Calculated properties

Al3 Ni1 Pd2 Zr3 in P-62m
functional: r2SCAN meta-GGA
ΔHf: -0.77 eV/atom

Ti3Cu2O in P4132
functional: HSE06 hybrid DFT
remark: doubtful: it includes the strain energy of another functional's geometry
ΔHf: -0.90 eV/atom

Hf4 Pt1 S10 in C2/m
functional: r2SCAN+D3(BJ)
ΔHf: -1.58 eV/atom

K2HgSeTe in P21/m
functional: HSE06 hybrid DFT
ΔHf: -0.91 eV/atom

Au2 S3 Se1 Sn1 Sr1 in P1
functional: BLYP
remark: doubtful: it includes the strain energy of another functional's geometry
ΔHf: -0.72 eV/atom

MgZn3Cd2S4Se2 in P1
functional: HSE06 hybrid DFT
ΔHf: -0.96 eV/atom

Fe1 Ge1 O1 S1 in P2_12_12_1
functional: HSE06 hybrid DFT
remark: doubtful: it includes the strain energy of another functional's geometry
ΔHf: -0.53 eV/atom

Mo3 S4 Se6 W2 in Cm
functional: HSE06+D3(BJ)
remark: doubtful: it includes the strain energy of another functional's geometry
ΔHf: -0.83 eV/atom

Al1 Ni1 Yb1 in P-62m
functional: BEEF-vdW
remark: doubtful: it includes the strain energy of another functional's geometry
ΔHf: -0.43 eV/atom

Ge1 S4 Se4 Si1 Sn2 in P1
functional: r2SCAN+D3(BJ)
ΔHf: -0.40 eV/atom

Ca6 Hf1 Se8 in Fm-3m
functional: LAK
remark: doubtful: it includes the strain energy of another functional's geometry
ΔHf: -2.07 eV/atom

In1 La1 Pd1 Pt1 in P6_3mc
functional: r2SCAN meta-GGA
ΔHf: -0.96 eV/atom

Al3 Ga1 In1 Sb5 in R3m
functional: r2SCAN+SOC
remark: doubtful: it includes the strain energy of another functional's geometry
ΔHf: -0.24 eV/atom

As1 Cs4 Mg1 P1 in R3m
functional: r2SCAN+D3(BJ)
remark: doubtful: it includes the strain energy of another functional's geometry
ΔHf: -0.50 eV/atom

Ba2 S4 Si1 in Ama2
functional: DFT-LDA
remark: doubtful: it includes the strain energy of another functional's geometry
ΔHf: -1.69 eV/atom

Co1 Cu5 Ti6 in C2/m
functional: r2SCAN meta-GGA
remark: doubtful
ΔHf: -0.11 eV/atom

Li1 P1 Sr1 in P6_3/mmc
functional: DFT (PBEsol)
ΔHf: -1.01 eV/atom

Mo2 P3 in C2/m
functional: HSE06 hybrid DFT
ΔHf: -0.56 eV/atom

Mg1 O5 Sr1 Zn3 in Cm
functional: MACE-MPA-0 (machine-learned potential)
ΔHf: -1.93 eV/atom

Se1 Te1 V3 in Cmcm
functional: rev-vdW-DF2
remark: doubtful: it relaxed to a cell whose proportions differ from the given one's by over 8%
ΔHf: -0.37 eV/atom

Ag5 Cu1 Ni8 in Amm2
functional: DFT (PBEsol)
ΔHf: 0.17 eV/atom

V-phase Sc2AlSi2
functional: AM05
remark: doubtful: it includes the strain energy of another functional's geometry
ΔHf: -0.77 eV/atom

Cs3KNa2As2 in C2/m
functional: r2SCAN-L
remark: doubtful: it includes the strain energy of another functional's geometry
ΔHf: -0.39 eV/atom

C3 Hf1 Nb1 W1 in P3m1
functional: DFT (PBEsol)
ΔHf: -0.53 eV/atom

Sb2 Sr2 Zn1 in Cmc2_1
functional: r2SCAN meta-GGA
ΔHf: -1.00 eV/atom

SrCuZn3 in Cmcm
functional: HSE06 hybrid DFT
remark: doubtful: it includes the strain energy of another functional's geometry
ΔHf: -0.14 eV/atom

Cs1 K1 O1 in C2/m
functional: r2SCAN meta-GGA
remark: doubtful: it relaxed to a cell whose proportions differ from the given one's by over 8%
ΔHf: -1.10 eV/atom

CoPt2Rh12 in I4/m
functional: HSE06 hybrid DFT
ΔHf: -0.06 eV/atom

ordered Mg0.5Zn0.5Pt3 in Fm-3m
functional: HSE06 hybrid DFT
ΔHf: -0.55 eV/atom

Cs3AuGe4 in Pmmn
functional: vdW-DF3-opt1
remark: doubtful: it includes the strain energy of another functional's geometry
ΔHf: -0.33 eV/atom

Sr4Zn2Sb3P in Cm
functional: r2SCAN meta-GGA
ΔHf: -1.02 eV/atom

Sc7 Si1 Zr1 in Fmm2
functional: r2SCAN meta-GGA
ΔHf: -0.12 eV/atom